With PW91, we obtain for ordered Cs0.75Rb0.25Cl (Pm-3m) (remark: doubtful: it includes the strain energy of another functional's geometry) an enthalpy of mixing ΔH_mix from the Fm-3m end members CsCl and RbCl of 6.867 meV per atom. With r2SCAN meta-GGA, we obtain for ordered Cs0.5Rb0.5Cl (P4/mmm) an enthalpy of mixing ΔH_mix from the Fm-3m end members CsCl and RbCl of 14.34 meV per atom.